Simulation summary

Formula & Space group & System & measured & Method & Elastic stiffness coefficient c$_{44}$ [GPa] & Isotropic Poisson ratio (VRH) & Longitudinal sound speed in the polycrystalline material [km s⁻¹] & Transverse acoustic velocity v$_T$ in polycrystalline form [km s⁻¹] & Debye temperature (elastic) [K] \\
\hline
CdHg2ZnTe4 & R3m & - & - & vdW-DF2 & 9.48 & 0.334 & 2.686 & 1.340 & 132.6 \\
PbMoO4 & I41/a & at 16 GPa & PbMoO4 (I41/a) at ambient pressure: C44 26.4 GPa (single crystal, 293 K), Poisson's ratio 0.35, longitudinal speed of sound 3.83 km/s (298 K), transverse speed of sound 1.899 km/s (298 K, Hill average from single-crystal elastic constants, ultrasonic pulse), Debye temperature 190 K (from elastic constants) & PET-MAD-S 1.6 (machine-learned potential) & 33.04 & 0.429 & 4.542 & 1.597 & 231.4 \\